SnSb (P4/mmm), (100) surface, 18.6 Å film / PBE / surface energy γ 0.40 J m-2